1. reaction of 1 mol of NbF5 gas with 5/3 mol of SiH3CH3 gas yielding 1 mol of solid Nb, 5/3 mol of SiF3CH3 gas and 5/2 mol of H2 gas: rev-vdW-DF2 (remark: this method missed its lab check, putting depositions too far uphill) electronic reaction energy -2.14 eV, reaction free energy with each gas at 1 bar (200 °C) -2.84 eV, reaction free energy with each gas at 1 bar (300 °C) -2.97 eV, reaction free energy with each gas at 1 bar (400 °C) -3.11 eV
2. Al on Mo's site in a stack of amorphous Al2O3 between Mo(110) electrodes, in the electrode's outer plane at interface 1, at a site bonded to 3 Al + 10 Mo, 8.9×10¹³ per cm²: HSE (remark: one site in one model; only its sign was checked against measurements) shift of the electron barrier (positive if the effective work function rises) -0.23 eV